At the HSE06 level, BaSrF$_{4}$ (P4/mmm) (+2% (100) biaxial strain, out-of-plane dimension fixed) shows a computed band gap E$_{g}$ of 8.25 eV. At the GW (G₀W₀@PBE) level, Ge$_{3}$SiO$_{8}$ (C2/m) (-1.6% [100] uniaxial strain) shows a computed band gap E$_{g}$ of 4.66 eV. According to PBEsol, ThRh$_{2}$Si$_{2}$ (I4/mmm) (-1.2% isotropic strain within the (100) plane) has a computed band gap E$_{g}$ of 0.00 eV. At the PBE+D3(BJ) level, I-AuBr (I4$_{1}$/amd) (sheared by +3.6% between the [001] and [100] axes) shows a computed band gap E$_{g}$ of 1.72 eV.